Computed values

| Crystal | Symmetry | System | Method | Remark | Surface energy γ [J/m^2] |
|---|---|---|---|---|---|
| NaSe | No. 194 | (11-20) surface plane, 4.7 Å thick layer | PET-OMAD-S (machine-learned potential) | - | 0.34 |
| Hf4PdCu | P4/mmm | (110) surface, 9.0 Å film | r²SCAN | - | 1.99 |
| Al3AgTa2 | No. 194 | (10-10) surface plane, 13.4 Å thick layer | EAM (force field) | - | 1.30 |
| ZrMnP | Pnma | (010) surface, 5.4 Å film | r²SCAN | doubtful | 1.97 |
| GaFeCsF6 | No. 149 | (11-20) surface plane, 10.8 Å thick layer | HISS | doubtful: it includes the strain energy of another functional's geometry | 0.34 |
| AlGaPt2Sr | No. 119 | (100) surface plane, 4.2 Å thick layer | r2SCAN+SOC | doubtful: it includes the strain energy of another functional's geometry | 1.16 |
| Al2InPd8 | No. 12 | (100) surface plane, 6.4 Å thick layer | r²SCAN | - | 1.74 |
| Li2O | Pnma | (010) surface, 4.6 Å film | optB88-vdW | - | 0.97 |
| LaC8 | P6/mmm | (10-11) surface, 12.7 Å film | HISS+SOC | doubtful: it includes the strain energy of another functional's geometry | 1.53 |
| Ba2GeO2S2 | No. 11 | (010) surface plane, 9.2 Å thick layer | N12 | doubtful: it includes the strain energy of another functional's geometry | 0.39 |
| Rh4InSn6 | I-42m | (001) surface, 9.7 Å film | WC | doubtful: it includes the strain energy of another functional's geometry | 1.08 |
| PdRu2Hf3 | No. 123 | (110) surface plane, 9.0 Å thick layer | GGA-PBEsol | - | 2.07 |
| GaAuZr | No. 187 | (11-20) surface plane, 4.3 Å thick layer | GGA-PBEsol | - | 1.67 |
| In2Ni2Ca | No. 139 | (100) surface plane, 6.5 Å thick layer | r²SCAN | - | 0.97 |
| Pd4Pt4Fe | No. 139 | (110) surface plane, 11.6 Å thick layer | MACE-MPA-0 (machine-learned potential) | - | 1.70 |
| Pd2SrSi2 | No. 139 | (100) surface plane, 4.3 Å thick layer | SevenNet-l3i5 (machine-learned potential) | - | 0.76 |
| ordered AlP0.5As0.5 | No. 166 | (11-20) surface plane, 3.6 Å thick layer | SCAN+rVV10 | doubtful: it includes the strain energy of another functional's geometry | 0.63 |
| Cu3PtCo3 | No. 160 | (11-20) surface plane, 5.1 Å thick layer | r²SCAN | - | 1.94 |
| AuAgSb | F-43m | (110) surface, 9.1 Å film | optB88-vdW | doubtful: it includes the strain energy of another functional's geometry | 0.70 |
| Sr8N4O | No. 216 | (001) surface plane, 10.8 Å thick layer | vdW-DF-cx | - | 0.76 |
| InGaAsSb | P2221 | (110) surface, 8.6 Å film | PBEsol+D3(BJ) | doubtful: it includes the strain energy of another functional's geometry | 0.75 |
| BiSn3Au6 | No. 36 | (100) surface plane, 9.3 Å thick layer | HISS | doubtful: it includes the strain energy of another functional's geometry | 0.42 |
| PdRh2La2 | No. 127 | (101) surface plane, 5.1 Å thick layer | r²SCAN | - | 1.05 |
| AlIn3ScN5 | No. 44 | (100) surface plane, 5.1 Å thick layer | r²SCAN | doubtful: the cell's symmetry or starting geometry may have kept it from a lower structure | 1.70 |
| Zn3TiSc2 | No. 123 | (110) surface plane, 4.6 Å thick layer | PET-MAD-S 1.6 (machine-learned potential) | - | 1.58 |
| Sc2YN3 | No. 63 | (100) surface plane, 11.4 Å thick layer | r²SCAN | - | 1.66 |
| scheelite WSrO4 | No. 88 | (101) surface plane, 14.8 Å thick layer | WC | doubtful: it includes the strain energy of another functional's geometry | 0.55 |
| Pd3Se | No. 82 | (100) surface plane, 12.6 Å thick layer | GGA-PBEsol | doubtful: the cells may differ in a second way, such as a distortion that only some of them made, so their differences needn't come from the stated change | 0.89 |
| MgSrBa2 | No. 123 | (110) surface plane, 15.3 Å thick layer | r²SCAN | - | 0.38 |
| CuAgCs2O4 | No. 38 | (010) surface plane, 5.2 Å thick layer | r2SCAN+rVV10 | doubtful: it includes the strain energy of another functional's geometry | 0.22 |
| Cd2BaK2Te4 | No. 12 | (010) surface plane, 6.9 Å thick layer | GGA-PBEsol | - | 0.44 |
| ordered K0.5Li0.5Br | No. 63 | (010) surface plane, 21.7 Å thick layer | mBEEF | doubtful: it includes the strain energy of another functional's geometry | 0.28 |